Calculated properties

PtP2S6 (C2, no. 5) was studied in r2SCAN+rVV10 shifted to the HSE06 gap, where its refractive index extrapolated to infinite wavelength equals 2.97, its ε∞ equals 8.81, its n(589 nm) equals 3.78, its zero-frequency electronic birefringence Δn(0) equals 0.465, its optical birefringence at 589 nm equals 0.879 and its direct absorption edge (α = 1 μm⁻¹) equals 2.16 eV.

Hf2CdTeO8 (Cmmm, no. 65) was studied in r2SCAN shifted to the HSE06 gap, where its refractive index extrapolated to infinite wavelength equals 1.97, its ε∞ equals 3.90, its n(589 nm) equals 2.01, its zero-frequency electronic birefringence Δn(0) equals 0.091, its optical birefringence at 589 nm equals 0.092 and its νd equals 41.

Within r2SCAN shifted to the HSE06 gap, NpB3F12 (P63/m, no. 176) is found to have a refractive index extrapolated to infinite wavelength of 1.39, an ε∞ of 1.95, a n(589 nm) of 1.40, a zero-frequency electronic birefringence Δn(0) of 0.003, an optical birefringence at 589 nm of 0.003 and a νd of 99.

Within r2SCAN shifted to the HSE06 gap, Ho2Si4CN6 (P21/c, no. 14) is found to have a refractive index extrapolated to infinite wavelength of 2.22, an ε∞ of 4.92, a n(589 nm) of 2.27, a zero-frequency electronic birefringence Δn(0) of 0.023, an optical birefringence at 589 nm of 0.024 and a νd of 32.

AcYO2Se (P4mm, no. 99) was studied in r2SCAN shifted to the HSE06 gap, where its refractive index extrapolated to infinite wavelength equals 2.10, its ε∞ equals 4.42, its n(589 nm) equals 2.17, its zero-frequency electronic birefringence Δn(0) equals 0.007, its optical birefringence at 589 nm equals 0.009 and its νd equals 23.

InCuSiTe4 (I-4, no. 82) was studied in r2SCAN+rVV10 shifted to the HSE06 gap, where its refractive index extrapolated to infinite wavelength equals 3.05, its ε∞ equals 9.30, its n(589 nm) equals 3.83, its zero-frequency electronic birefringence Δn(0) equals 0.057, its optical birefringence at 589 nm equals 0.131 and its direct absorption edge (α = 1 μm⁻¹) equals 1.93 eV.

TaCu2LaBa2O8 (P4/mmm, no. 123) was studied in r2SCAN shifted to the HSE06 gap, where its refractive index extrapolated to infinite wavelength equals 2.23, its ε∞ equals 4.98, its n(589 nm) equals 2.37, its zero-frequency electronic birefringence Δn(0) equals 0.272, its optical birefringence at 589 nm equals 0.391 and its νd equals 9.3.

Within r2SCAN+rVV10 shifted to the HSE06 gap, IrBrCl2 (Cm) is found to have a refractive index extrapolated to infinite wavelength of 2.23, an ε∞ of 4.99, a n(589 nm) of 2.34, a zero-frequency electronic birefringence Δn(0) of 0.214, an optical birefringence at 589 nm of 0.264 and a νd of 14.

FeNaSe2 (C2/c, no. 15) was studied in r2SCAN shifted to the HSE06 gap, where its refractive index extrapolated to infinite wavelength equals 2.55, its ε∞ equals 6.50, its n(589 nm) equals 3.09, its zero-frequency electronic birefringence Δn(0) equals 0.336, its optical birefringence at 589 nm equals 0.487 and its direct absorption edge (α = 1 μm⁻¹) equals 2.30 eV.

WCdSr2O6 (P21/c, no. 14) was studied in r2SCAN shifted to the HSE06 gap, where its refractive index extrapolated to infinite wavelength equals 2.07, its ε∞ equals 4.27, its n(589 nm) equals 2.12, its zero-frequency electronic birefringence Δn(0) equals 0.012, its optical birefringence at 589 nm equals 0.014 and its νd equals 26.

Within r2SCAN shifted to the HSE06 gap, NbNaCsF6 (P-31c, no. 163) is found to have a refractive index extrapolated to infinite wavelength of 1.42, an ε∞ of 2.01, a n(589 nm) of 1.43, a zero-frequency electronic birefringence Δn(0) of 0.003, an optical birefringence at 589 nm of 0.003 and a direct absorption edge (α = 1 μm⁻¹) of 7.95 eV.

ScYOSe2 (P4/nmm, no. 129) was studied in r2SCAN shifted to the HSE06 gap, where its refractive index extrapolated to infinite wavelength equals 2.68, its ε∞ equals 7.19, its n(589 nm) equals 2.94, its zero-frequency electronic birefringence Δn(0) equals 0.125, its optical birefringence at 589 nm equals 0.255 and its direct absorption edge (α = 1 μm⁻¹) equals 1.62 eV.

Within r2SCAN shifted to the HSE06 gap + spin-orbit coupling, PaCsGeO5 (C2/c, no. 15) is found to have a refractive index extrapolated to infinite wavelength of 1.82, an ε∞ of 3.32, a n(589 nm) of 1.85, a zero-frequency electronic birefringence Δn(0) of 0.048, an optical birefringence at 589 nm of 0.050 and a νd of 40.

BaP4O11 (P21/c, no. 14) was studied in r2SCAN shifted to the HSE06 gap, where its refractive index extrapolated to infinite wavelength equals 1.48, its ε∞ equals 2.19, its n(589 nm) equals 1.49, its zero-frequency electronic birefringence Δn(0) equals 0.034, its optical birefringence at 589 nm equals 0.035 and its νd equals 77.

Within r2SCAN shifted to the HSE06 gap + spin-orbit coupling, U3MgK4O12 (Im-3m, no. 229) is found to have a refractive index extrapolated to infinite wavelength of 1.98, an ε∞ of 3.91, a n(589 nm) of 2.03, a νd of 23, a direct absorption edge (α = 1 μm⁻¹) of 3.60 eV and a calculated optical absorption onset relative to Eg of 0.11 eV.

KAmHfZrO6 (Cm) was studied in r2SCAN shifted to the HSE06 gap, where its refractive index extrapolated to infinite wavelength equals 1.96, its ε∞ equals 3.83, its n(589 nm) equals 1.99, its zero-frequency electronic birefringence Δn(0) equals 0.053, its optical birefringence at 589 nm equals 0.057 and its νd equals 32.